Computed values

According to DFT (PBEsol), the neutral Si vacancy (next to 3 Ge and 1 Si) in ordered Si0.5Ge0.5 (Amm2) (biaxial ε∥ = +1.5% on (10-10), 32 atoms/cell) has an average outward relaxation of the first-neighbor shell around the defect of -0.099 Å and a largest displacement magnitude among host-lattice atoms of 0.318 Å. According to r2SCAN meta-GGA, the neutral Br vacancy in FrMnBr3 (P63/mmc) (30-site supercell) (remark: not the ground state) has an average outward relaxation of the first-neighbor shell around the defect of 0.327 Å and a largest displacement magnitude among host-lattice atoms of 0.329 Å. At the r2SCAN meta-GGA level, a neutral Au-on-Sn antisite defect in Pd9AuSn2 (P4/mmm) (24-site supercell) shows an average outward relaxation of the first-neighbor shell around the defect of 0.009 Å and a largest displacement magnitude among host-lattice atoms of 0.024 Å. According to r2SCAN meta-GGA, the neutral Ti vacancy in Ti3IrRhIn3 (P-6) (24-site supercell) has an average outward relaxation of the first-neighbor shell around the defect of -0.030 Å and a largest displacement magnitude among host-lattice atoms of 0.123 Å. According to DFT (PBEsol), the neutral Se vacancy in RbVSe2 (Fddd) (32-site supercell) has an average outward relaxation of the first-neighbor shell around the defect of 0.026 Å and a largest displacement magnitude among host-lattice atoms of 0.414 Å. At the r2SCAN meta-GGA level, a neutral Cs vacancy in CsLaTe2 (R-3m) (28-atom cell) shows an average outward relaxation of the first-neighbor shell around the defect of 0.020 Å and a largest displacement magnitude among host-lattice atoms of 0.124 Å. At the r2SCAN meta-GGA level, a neutral N-on-C antisite (next to 6 Ti) in HfTi2C2N (P3m1) (54-atom cell) shows an average outward relaxation of the first-neighbor shell around the defect of 0.012 Å and a largest displacement magnitude among host-lattice atoms of 0.026 Å. At the r2SCAN meta-GGA level, a neutral Si vacancy (site 6 of 8) in HfZrTi2Si8 (Pm) (24-atom cell) shows an average outward relaxation of the first-neighbor shell around the defect of -0.046 Å and a largest displacement magnitude among host-lattice atoms of 0.273 Å.